Simulation summary

According to r2SCAN+rVV10 with HSE06 band edges, the point defect Vac_{K} in antiperovskite K₃OI (at the chemical potential limit most favorable to the defect) (remark: further charges may be stable) has a defect formation energy E^f for a mid-gap Fermi level of 0.61 eV. According to DFT (r2SCAN), the (0001) facet of SrHfB₂O₆ (R3̄) (top layer a half layer of Sr, then BO₃) has a surface energy of 0.89 J/m^2. According to DFT (r2SCAN), the (010) surface of ScPdGa2 (Cmcm) (ending in Sc over 2 Ga) has a mean in-plane tensile surface stress of 0.6 N/m. At the hybrid DFT (HSE06) level, the point defect N_{S} in PrCsS₂ (R3̄m) (remark: 4f levels left out) shows a charge-state transition level (+1/+2) referenced to the VBM of 1.07 eV, a charge-state transition level (+1/+2) under the CBM of 1.93 eV, a charge-state transition level (-1/+1) referenced to the VBM of 1.24 eV and a charge-state transition level (-1/+1) under the CBM of 1.76 eV. At the DFT (r2SCAN) level, the (111̄) facet of tugarinovite (MoO₂) (top layer O, then O and Mo₄O₄) shows a mean in-plane tensile surface stress of 0.3 N/m. At the DFT (r2SCAN) level, the (001) surface of MnPd2 (Pnma) (ending in Pd over Mn) shows an E_vac − E_F of 4.21 eV. At the r2SCAN+U level, the (001) facet of beta-CoB₄O₇ (top layer a half layer of O, then a half layer of B, a half layer of O and CoB₂O₃, from the bulk band edges) shows an electron affinity (EA) of 2.96 eV. According to hybrid DFT (HSE06), a nearest-neighbor Hᵢ–Hᵢ pair in wurtzite BeO (remark: shallow levels aren't counted) has a highest thermodynamically stable charge state of 2 e and a lowest stable charge state of -2 e. At the DFT (r2SCAN) level, a self-localized hole in V₂Ca₂O₇ (C2/m) shows a self-trapping energy E_ST of 0.69 eV, a level energy relative to the VBM (E − E_VBM) of 1.86 eV and a lattice distortion energy of 1.17 eV. According to hybrid DFT (HSE06), N on Se's site next to O on Se's site in 2H-WSe2 (P63/mmc) has a charge-state transition level (-1/0) referenced to the VBM of 0.20 eV and a charge-state transition level (-1/0) under the CBM of 1.24 eV. According to r2SCAN with HSE06 band edges, the point defect Cr_{Zn} in zinc-blende ZnO (at the chemical potential limit most favorable to the defect) (remark: further charges may be stable) has a defect formation energy of the +4 charge state for E_F at the valence band edge of -1.52 eV, a defect formation energy of the +3 charge state for E_F at the valence band edge of -2.23 eV, a defect formation energy of the +2 charge state for E_F at the valence band edge of -2.42 eV and a defect formation energy of the +1 charge state for E_F at the valence band edge of -0.69 eV. At the RPA+ on HSE06's orbitals level, Cl migration by the interstitial mechanism in BAs (zinc-blende, charge -1) (remark: this method missed its lab check) shows a 3D migration barrier of 1.72 eV.